Calculated properties

Within HSE06 hybrid DFT, SrCuMnGe<sub>2</sub> (I-4m2) ([001] axis strained uniaxially by +1%) is found to have a magnetic moment of 0.83 μB/atom.